Computed values

- Zr2TaGe6 (space group C222), (001) surface, 6.9 Å film: PBEsol WF 3.82 eV
- Ba₂Ir₂BGe₂ (space group C2/m, no. 12): PBEsol θD from the mean sound velocity 224.5 K
- TiTa₅NiPt (space group Pmm2, no. 25): EAM (force field) transverse acoustic velocity vT in polycrystalline form 1.643 km/s, θD from the mean sound velocity 213.4 K
- MgPb3S2Se2 (space group R3m), (11-20) surface, 10.3 Å film: HISS+SOC calculated VBM–CBM gap 0.90 eV
- MgNiSi (space group P4/nmm, no. 129), Ni(Mg)× defect, 48-atom cell, from the pure elements: r2SCAN+rVV10 formation energy E_f 1.01 eV
- InGaSe₃(010) surface (space group Cc, no. 9), 11.9 Å film: r2SCAN+D3(BJ)-ATM ionization potential 6.03 eV
- PdCu₃(100) surface (space group I4/mmm, no. 139), 5.5 Å film: BLYP (remark: doubtful: it includes the strain energy of another functional's geometry) surface formation energy 1.16 J/m²
- Zn₃Ta₂O₈ (space group C2/c, no. 15), Co(Ta) defect, 1 in 4: PBEsol total spin magnetic moment of the cell 2 μ_B, maximum local spin moment 1.119 μ_B
- L12 Ni₃Sn, Hf(Sn) defect, 1 in 8: AM05 density of states within about 0.4 eV of the Fermi energy 0.820 states/eV per atom
- VPd2Zn (space group P4/mmm), (110) surface, 7.7 Å film: r²SCAN density of states within about 0.2 eV of the Fermi energy 0.620 states/eV per atom, spin polarization around the Fermi energy 26.31 %, maximum local spin moment 2.318 μ_B
- MgSnO₂ (space group Ama2, no. 40): HISS calculated lowest direct bandgap 3.562 eV
- CrCu₈ (space group I4/mmm, no. 139): PBEsol+DMFT maximum long-time d-shell magnetic moment in the paramagnetic phase 4.084 μ_B, maximum short-time (τ = 0) d-shell moment 4.202 μ_B